transition-state theory on optB88-vdW//r²SCAN+rVV10 run on OH-terminated amorphous SiO2 (4.1 OH nm⁻²), MoOCl4 adsorbed on a full inhibitor layer of acetic acid (bound by AcOH + OH* → C2H3O2* + H2O; 3.4 per nm²), less one molecule per cell,, simulation cell cross-section 1.45 nm² (remark: not checked against measurements; one patch of a glass that a learned potential made; the slab has a lower form; with estimated vibrations) finished: activation energy of non-dissociative desorption at 400 °C (Arrhenius) = 1.00 eV, 250 °C rate constant for desorption as the intact molecule, as log10(k/s⁻¹) = 7.8, 400 °C rate constant for desorption as the intact molecule, as log10(k/s⁻¹) = 10.0, 550 °C rate constant for desorption as the intact molecule, as log10(k/s⁻¹) = 11.3
r²SCAN on HSE06 geometries run on ordered Hf0.5Zr0.5O2 (space group Pc), Cu replacing Hf (Cu_Hf), polar orthorhombic phase, Hf and Zr in alternate (001) planes, charge 0, spin 3/2, about C1 symmetry, nucleus: O with 1 Cu at 1.96 Å and 2 Zr at 2.03 to 2.15 Å, 1.96 Å from the atom with the most spin (remark: a lower, rearranged state exists) finished: ¹⁷O quadrupole coupling constant = -4.87 MHz, N↑ − N↓ in the atom's Voronoi cell = 0.206 electrons
rev-vdW-DF2 run on reaction Co(CH3NC(CH3)NCH2)(Me-amd)* → Co(Me-amd)* + CH3NC(CH3)NCH2* on Al/Co-terminated CoAl(110), Me-amd: N,N'-dimethylacetamidinate (remark: this method puts whole depositions too far uphill) finished: ΔE_rxn (species adsorbed separately) = -0.23 eV
RPBE//r²SCAN+rVV10 run on H-terminated Si(111) with one H per top-layer Si atom, etch step (*Si)SiF3 → *SiF + SiF2(g) (SiF2 leaving; once the site has reacted with 2 HF), 1.15 nm^2 surface supercell (remark: not checked against measurements) finished: reaction energy to the adsorbed products, before desorption = 1.39 eV
PBEsol run on B2 CdLu, cell and coordinates from the r²SCAN meta-GGA finished: ρ₀λ figure of merit in the constant-mean-free-path approximation = 11.6 ×10⁻¹⁶ Ω m²
r²SCAN-D4/SMD//B3LYP-D4 run on the aqueous cleavage of the Si-H bond of SiH(SiH3)2-H (a cluster model of silicon) by HF, 3 further explicit waters, etchant at 1 mol/L, associative path (remark: this method missed its lab check; in ωB97M-V/SMD it lies below a neighboring minimum, so is no barrier from that side) finished: ΔG(TS2, Si–H cleavage + H transfer) vs. separated reactants at 25 °C = 70.7 kJ/mol
LC-ωPBE-D3(BJ)/SMD//B3LYP-D4 run on the aqueous cleavage of the Si-H bond of Si(SiH3)(PH2)(OH)-H (a cluster model of silicon with phosphorus) by water, 3 further explicit waters, in pure water, associative path (remark: this method missed its lab check; the change with temperature is unreliable) finished: log10 of the reaction rate per bond in 1/s from the Eyring equation for pure water at 80 °C = -3.2, log10 of the reaction rate per bond in 1/s from the Eyring equation for pure water at 160 °C = -1.8
r²SCAN on HSE06 geometries run on wurtzite ZnO (space group P63mc), Ni on Zn's site, charge +1, spin 3/2, about C3v symmetry, nucleus: Zn with 4 O at 1.95 to 2.04 Å, 3.22 Å from the atom with the most spin, mean of 3 alike finished: eQV_zz/h (⁶⁷Zn) = 13.5 MHz, N↑ − N↓ in the atom's Voronoi cell = 0.005 electrons
RPBE-D3(0) on r²SCAN+rVV10 geometries run on one Cl2 molecule on free-standing graphene with a ten-atom hole (two fused rings) whose 8 rim atoms each carry one H (remark: r2SCAN+rVV10 missed its lab check on the few such cases measured; Cl comes free of the sheet; one such state, which may not be the lowest) finished: energy relative to the free gas (dissociated) = -1.09 eV
ωB97M(2)//PBE0-D3(BJ) run on gas-phase reaction Al(EtCp)I2 → AlHI2 + cyclo[C(CHCH3)CHCHCHCH] (remark: the same calculation in ωB97M-V missed its lab check on main-group barriers; the saddle lies below the separated products; a bond opens before this saddle, over an unknown barrier) finished: activation enthalpy at 298 K (one step) = 191.0 kJ/mol
RPBE run on single palladium atom on the (110) face of molybdenum (remark: the same calculation in r2SCAN+rVV10 missed its lab check on barriers) finished: minimum activation energy for surface diffusion by hopping = 0.390 eV
ωB97M-V/SMD//B3LYP-D4 with no outer waters run on [Al(HP2O7)(OH)(H2O)3]⁻ dissolved in water, octahedral, singlet, ligand bound by 2 phosphoryl O, protonated at phosphoryl O; ligand, in any protonation state: pyrophosphate finished: lowest Wiberg bond order from Al to the ligand's phosphoryl O = 0.43, highest Wiberg bond order from Al to the ligand's phosphoryl O = 0.46, Wiberg bond index (WBI) between Al and the hydroxo ligand = 0.50, lowest Al–OH2 Wiberg bond index = 0.33, highest Wiberg bond index (WBI) between Al and a coordinated water molecule = 0.34
r²SCAN run on amorphous InGaZnO4 with a low mass density of 5.24 g cm⁻³, O atom (bonded to 1 In, 1 Ga and 1 Zn; 3.04 Å from the defect) at an O vacancy (charge 0; the missing O was bonded to 2 Ga and 2 Zn; nearest metals Ga at 1.5 Å, Ga at 1.6 Å, Zn at 2.5 Å, Zn at 3.3 Å and Zn at 3.6 Å) (remark: not checked against measurements; a learned potential made the glass; with the core hole its sign may differ) finished: ΔEB(O 1s, initial state) with respect to the pristine-film O average = -0.13 eV, O 1s binding energy shift without final-state effects, relative to the same atom in the absence of the defect = -0.39 eV
scalar-relativistic r²SCAN run on isolated neutral H–Ni atom pair, lowest-lying state found, unrestricted orbitals finished: 2M_S at R = 1.2 Å = 1
r²SCAN+rVV10//rev-vdW-DF2 run on conversion of adsorbed CH3CC and adsorbed oxygen into adsorbed CH2CC and adsorbed OH on Ru(0001) (remark: not checked against measurements) finished: ΔE_rxn (species adsorbed separately) = 0.89 eV
r²SCAN run on vacancy-compensated Dy-doped Pca2₁ ZrO2, Dy on 12.5% of cation sites and vacancies on 3.12% of O sites, fully relaxed, one Zr28Dy4O62 special quasirandom structure (SQS), single-domain, x_1 along the long axis and x_3 along P, with P referenced to fluorite (remark: not checked against measurements; a more distorted form of the stress-free polar phase is lower) finished: elastic constant C44 = 70 GPa, elastic constant C55 = 64 GPa, elastic constant C66 = 96 GPa
transition-state theory on optB88-vdW//r²SCAN+rVV10 run on W (110), bare, WOCl4 adsorbed on a full inhibitor layer of butanethiol (bound by BuSH → C4H9* + S* + ½ H2; 2.7 per nm²), cell footprint 1.48 nm², gas pressure set to 10 Pa (remark: not checked against measurements; each molecule is taken to wait as the bound ion; the adsorbed precursor is ionized, so this holds only at about one per cell; with estimated vibrations) finished: lg θeq for molecular adsorption at 400 °C, with no reactions considered = -1.8
r²SCAN on HSE06 geometries run on boron nitride (space group F-43m), N-site vacancy (V_N), charge state 0, S = 1/2, approximately D2d symmetry finished: spin population summed over all B atoms = 0.87 electrons, spin population summed over all N atoms = 0.13 electrons
HSE06-D3(BJ)//r²SCAN+rVV10 run on a-Si3N4 with 4.3 NH2/nm² and 4.3 NH/nm², reaction Mo(CO)6 → MoC6O6(NH2)* (in which the surface's Si-N bond parts, with what it took from the surface in brackets) at a full inhibitor layer of butylamine (bound by BuNH2 → C4H11N*; 1.7 per nm²), less one molecule per cell,, simulation cell cross-section 1.16 nm² (remark: not checked against measurements; its edge-sharing tetrahedra may be unusually reactive; one patch of a glass that a learned potential made; the slab has a lower form) finished: ETS relative to the separated reactants = 0.54 eV, activation barrier relative to the adsorbed state = 1.25 eV, TS energy on the inhibited surface relative to that on the uninhibited surface, each at its best site = -0.34 eV, reaction energy from the separated reactants to the adsorbed products = -0.91 eV
r²SCAN run on the Σ39 (111) twist grain boundary in fcc Al (remark: not checked against measurements) finished: W_sep (work of separation) = 1.52 J/m^2
RPBE + a Boltzmann size-effect model run on LuNi2Ge2 (space group I4/mmm), averaged over orientations, single crystal with fully diffuse surfaces (remark: not checked against measurements; its bulk resistivity comes from a calculation that missed its lab check) finished: thin-film resistivity at 295 K and 5 nm thickness = 40.0 μΩ cm, thin-film resistivity at 295 K and 10 nm thickness = 33.7 μΩ cm, thin-film resistivity at 295 K and 20 nm thickness = 30.6 μΩ cm, thin-film resistivity at 295 K and 50 nm thickness = 28.8 μΩ cm
r²SCAN run on 4H-SiC:Ga (P63mc, 0.781% of Si sites, [Ga] = 3.8×10²⁰ cm⁻³), r2SCAN cell dimensions of the dopant-free crystal, periodic neutral dopants, h site 4-fold coordinated by C, local point group 3m, spin-orbit effects excluded (remark: not checked against measurements; another form is close in energy, and other methods may prefer it) finished: spectral weight of the unfolded band at the Fermi surface = 59 %, relative Ga weight in the band's Fermi-surface states = 4.4 %, Fermi-surface band character from the original atom on the dopant site, before substitution = 0.2 %
PBEsol ΔSCF on r²SCAN geometries run on hafnium silicate (space group I41/amd), Si-site vacancy (V_Si), charge -4, atom: Si with 6 O at 1.80 Å, part of the defect (remark: such values missed their lab check; the frozen core may make Si's shifts 10 to 20% too large) finished: binding-energy shift of the Si 2p photoemission peak from its position in the defect-free material = -1.12 eV
harmonic transition-state theory on rev-vdW-DF2 run on CH3C(C)CH2* → CH2CC* + CH3* on Al-terminated RuAl(100) (remark: this method missed its lab check on barriers; a stray imaginary mode, so a lower structure may lie near) finished: log10 of the forward rate constant in s⁻¹ at 200 °C = -1.1, log10 of the forward rate constant in s⁻¹ at 300 °C = 1.4, log10 of the forward rate constant in s⁻¹ at 400 °C = 3.2, log10 of the reverse reaction rate per site in s⁻¹ at unit coverages and 300 °C = 3.0